{"compound": "VSiC2", "space_group": "R3m", "system": "lattice fixed to that of MoSiC2", "method": "r²SCAN", "ρ0λ within the basal plane [10⁻¹⁶ Ω m²]": 17.11, "ρλ along the c-axis [10⁻¹⁶ Ω m²]": 12.64}